Computed values

## BaCaBiH (P4/nmm)
r²SCAN+rVV10 results
closest Ba–H contact distance: 2.73 Å
closest Ca–Bi contact distance: 3.18 Å